DFT results

formula; case; functional; remark; O 1s XPS binding energy shift (initial-state approximation) referenced to the mean of all O sites in the defect-free film [eV]; initial-state O 1s core-level binding energy shift relative to the same atom in the defect-free structure [eV]
amorphous InGaO_x (In/Ga = 1/1); "O atom (bonded to 2 In and 1 Ga; 3.96 Å from the defect) at an O vacancy (charge 0; the missing O was bonded to 3 Ga; nearest metals Ga at 1.5 Å, Ga at 1.6 Å, Ga at 2.4 Å, In at 3.4 Å and Ga at 3.4 Å)"; DFT-r2SCAN; "not checked against measurements; a learned potential made the glass; with the core hole its sign may differ"; -0.30; 0.19
amorphous In-Ga-Zn-O (In:Ga:Zn = 3:2:1); "O atom (bonded to 3 In and 1 Ga; 2.95 Å from the defect) at an O vacancy holding one H (charge -1; as H on metal; the missing O was bonded to 2 In and 1 Ga; nearest metals Ga at 1.7 Å, In at 1.8 Å, In at 2.2 Å, Ga at 3.1 Å and Ga at 3.4 Å)"; DFT-r2SCAN; "not checked against measurements; a learned potential made the glass; it may ionize in a larger cell; metals trap two of the electrons, and in HSE06 such forms are almost never as stable as charge +1; without the cell's charged background, about 0.2 eV higher per unit of positive charge; with the core hole its sign may differ"; 0.27; 0.24
non-crystalline InGaZnO4 formed by cooling at 3 kelvin per picosecond; "O atom (bonded to 1 In, 1 Ga and 2 Zn; 3.63 Å from the defect) at an O vacancy holding one H (charge -1; as H on metal; the missing O was bonded to 1 In, 1 Ga and 1 Zn; nearest metals Zn at 1.7 Å, In at 2.0 Å, Ga at 2.6 Å, Ga at 3.4 Å and Ga at 3.6 Å)"; DFT-r2SCAN; "not checked against measurements; a learned potential made the glass; metals trap two of the electrons, and in HSE06 such forms are almost never as stable as charge +1; without the cell's charged background, about 0.2 eV higher per unit of positive charge; with the core hole its sign may differ"; -0.41; -0.14
amorphous In-Ga-Zn-O (In:Ga:Zn = 2:1:3); "O atom (bonded to 4 Zn; 3.16 Å from the defect) at an O vacancy (charge +2; the missing O was bonded to 1 Ga and 3 Zn; nearest metals Zn at 2.3 Å, Zn at 2.4 Å, Zn at 2.6 Å, Ga at 3.0 Å and Zn at 3.4 Å)"; DFT-r2SCAN; "not checked against measurements; a learned potential made the glass; without the cell's charged background, about 0.2 eV higher per unit of positive charge; with the core hole its sign may differ"; 0.02; 0.23
amorphous GaZnO_x (Ga/Zn = 5/1); "O atom (bonded to 3 Ga; to 2 Ga and 1 Zn without the defect; 2.64 Å from the defect) at an O vacancy holding one H (charge -1; as H on metal; the missing O was bonded to 3 Ga and 1 Zn; nearest metals Ga at 1.6 Å, Ga at 1.7 Å, Ga at 2.3 Å, Zn at 2.6 Å and Ga at 3.4 Å)"; DFT-r2SCAN; "not checked against measurements; a learned potential made the glass; metals trap two of the electrons; without the cell's charged background, about 0.2 eV higher per unit of positive charge; with the core hole its sign may differ"; -0.52; -0.38
amorphous In-Ga-Zn-O (In:Ga:Zn = 1:1:2); "O atom (bonded to 1 Ga and 2 Zn; 2.87 Å from the defect) at an O vacancy holding one H (charge -1; as H on metal; the missing O was bonded to 1 Ga and 2 Zn; nearest metals Zn at 1.6 Å, Ga at 1.7 Å, Zn at 2.1 Å, Zn at 3.2 Å and Ga at 3.3 Å)"; DFT-r2SCAN; "not checked against measurements; a learned potential made the glass; it may ionize in a larger cell; metals trap two of the electrons, and in HSE06 such forms are almost never as stable as charge +1; without the cell's charged background, about 0.2 eV higher per unit of positive charge; with the core hole its sign may differ"; -0.46; -0.15
amorphous In-Ga-Zn-O (In:Ga:Zn = 5:1:6); "O atom (bonded to 1 In, 1 Ga and 2 Zn; 3.51 Å from the defect) at interstitial H (charge -1; as a hydroxyl; nearest metals Zn at 2.6 Å, In at 2.7 Å, Ga at 2.8 Å, In at 2.9 Å and In at 2.9 Å)"; DFT-r2SCAN; "not checked against measurements; a learned potential made the glass; it may ionize in a larger cell; metals trap two of the electrons, and in HSE06 such forms are almost never as stable as charge +1; without the cell's charged background, about 0.2 eV higher per unit of positive charge; with the core hole its sign may differ"; 0.17; 0.01
amorphous In-Ga-Zn-O (In:Ga:Zn = 1:3:2); "O atom (bonded to 1 In and 2 Ga; 3.35 Å from the defect) at an O vacancy (charge 0; the missing O was bonded to 2 In and 2 Zn; nearest metals Zn at 1.4 Å, In at 1.8 Å, Zn at 2.3 Å, In at 3.1 Å and Zn at 3.2 Å)"; DFT-r2SCAN; "not checked against measurements; a learned potential made the glass; with the core hole its sign may differ"; -0.28; -0.39